First-principles data

gas-phase reaction Hf(N(CH3)2)4 + cyclo[NHSiH2NHSiH2] → Hf(NHSiH2NHSiH2N(CH3)2)(N(CH3)2)3, second reactant: a molecular model of a silazane ring of two Si; surface modeled: silicon nitride
functional: PBE0-D3(BJ)//ωB97X-D3(BJ)
remark: not checked against measurements; a structure keeps a stray imaginary mode
enthalpy change at 298 K from the separated reactants to the singlet activated complex of step 2 of 2: -76.4 kJ/mol

gas-phase ligand exchange Ir(hfac)(CO)2 + AlH3 → IrH(CO)2 + AlH2(hfac), hfac: hexafluoroacetylacetonate
functional: PBE0-D3(BJ)//ωB97X-D3(BJ)
remark: not checked against measurements
enthalpy change at 298 K from the separated reactants to the singlet activated complex of step 1 of 2: -26.3 kJ/mol

gas-phase ligand exchange CoCp(CO)2 + AlH3 → CoH(CO)2 + AlH2Cp
functional: PBE0-D3(BJ)//ωB97X-D3(BJ)
remark: not checked against measurements; one step's saddle wasn't found in DFT
enthalpy change at 298 K from the separated reactants to the singlet activated complex of step 2 of 2: -5.3 kJ/mol

abstraction reaction PtF₆ + CH₃ → PtF₅ + CH₃F in the gas phase
functional: PBE0-D3(BJ)//ωB97X-D3(BJ)
remark: the same calculation in ωB97M-V missed its lab check on activation energies; spin-contaminated; part of the path wasn't followed, so the barrier may be higher; strong spin-orbit coupling is left out
transition-state enthalpy at 298 K (relative to the separated reactants, doublet path): -34.0 kJ/mol

gas-phase silylation Ru(MeCp)2 + SiH4 → Ru(MeCp)(SiH3) + MeCpH, MeCpH: 1-methylcyclopentadiene
functional: PBE0-D3(BJ)//ωB97X-D3(BJ)
remark: not checked against measurements
enthalpy change at 298 K from the separated reactants to the singlet activated complex of step 1 of 2: 139.9 kJ/mol

gas-phase formation of RhH(CH₂CHCH₂)₂ and Al(CH₂CHCH₂)(CH₃)₂ from Rh(CH₂CHCH₂)₃ and AlH(CH₃)₂ via ligand exchange
functional: PW6B95-D3(BJ)//ωB97X-D3(BJ)
remark: not checked against measurements
enthalpy change at 298 K from the separated reactants to the singlet activated complex of step 2 of 2: -45.9 kJ/mol

gas-phase ligand exchange Pt(MeCp)(CH3)3 + Al(CH3)2Cl → Pt(MeCp)(CH3)2Cl + Al(CH3)3
functional: r²SCAN-D4//ωB97X-D3(BJ)
remark: not checked against measurements
enthalpy change at 298 K from the separated reactants to the singlet activated complex of step 2 of 2: 62.4 kJ/mol

gas-phase formation of WO(CH₃)Cl₃ and Al(CH₃)₂Cl from WOCl₄ and Al(CH₃)₃ via ligand exchange
functional: r²SCAN-D4//ωB97X-D3(BJ)
remark: not checked against measurements
enthalpy change at 298 K from the separated reactants to the singlet activated complex of step 2 of 2: -28.2 kJ/mol

the gas-phase ligand exchange GaF3 + BH3 → GaHF2 + BH2F
functional: r²SCAN-D4//ωB97X-D3(BJ)
remark: not checked against measurements
enthalpy change at 298 K from the separated reactants to the singlet activated complex of step 2 of 2: -107.5 kJ/mol

the gas-phase ligand exchange Mo(CH2CHCH2)Cp(CO)2 + Al(CH3)3 → Mo(CH2CHCH2)(CH3)(CO)2 + Al(CH3)2Cp
functional: r²SCAN-D4//ωB97X-D3(BJ)
remark: not checked against measurements
enthalpy change at 298 K from the separated reactants to the singlet activated complex of step 1 of 2: 136.5 kJ/mol

the gas-phase addition Ta((CH3)3CN)(N(CH3)2)3 + BH3 → TaH(BH2NC(CH3)3)(N(CH3)2)3
functional: PW6B95-D3(BJ)//ωB97X-D3(BJ)
remark: not checked against measurements; part of the path wasn't followed, so the barrier may be higher
enthalpy change at 298 K from the separated reactants to the singlet activated complex of step 2 of 2: -104.8 kJ/mol

the gas-phase silylation Rh(C2H4)2(acac) + SiH4 → Rh(C2H4)2(SiH3) + Hacac, Hacac: acetylacetone (enol), acac: acetylacetonate
functional: ωB97M-V//ωB97X-D3(BJ)
remark: not checked against measurements
enthalpy change at 298 K from the separated reactants to the singlet activated complex of step 2 of 2: 106.8 kJ/mol

vapor-phase oxidative addition (OA) step Ni(CO)₃ + H₂ → NiH₂(CO)₃
functional: PW6B95-D3(BJ)//ωB97X-D3(BJ)
remark: the same calculation in ωB97M-V missed its lab check on activation energies
enthalpy change at 298 K from the separated reactants to the singlet activated complex of step 2 of 2: 158.5 kJ/mol

gas-phase oxygen transfer Ru(PhEt) + N2O → RuO(PhEt) + N2, PhEt: ethylbenzene
functional: r²SCAN-D4//ωB97X-D3(BJ) (ωB97X-V for some structures)
remark: the same calculation in ωB97M-V missed its lab check on activation energies; a lower saddle may exist
ΔH_TS (T = 298 K, triplet, step 1/2, rel. to separated reactants): -45.8 kJ/mol

gas-phase reaction Al(CH3CH(CH3)O)(CH3)2 + HOSiH2OSiH2OH → Al(OSiH2OSiH2OH)(CH3CH(CH3)O)(CH3) + CH4, path: direct proton transfer from the second OH; second reactant: a molecular model of a pair of neighbouring silanols; surface modeled: silica
functional: r²SCAN-D4//ωB97X-D3(BJ)
remark: not checked against measurements
enthalpy change at 298 K from the separated reactants to the singlet activated complex of step 1 of 2: -68.3 kJ/mol

gas-phase formation of GeHCl₃ and AlH₂Cl from GeCl₄ and AlH₃ via ligand exchange
functional: PBE0-D3(BJ)//ωB97X-D3(BJ)
remark: not checked against measurements; part of the path wasn't followed, so the barrier may be higher
enthalpy barrier at 298 K for the singlet channel relative to the free reactants: -17.5 kJ/mol